Computed values

LiCaMg3B3N6 (R-3m); DFT (PBEsol); average ε∞: 4.750; isotropically averaged refractive index n(λ → ∞): 2.179; Δn (ne − no): 0.102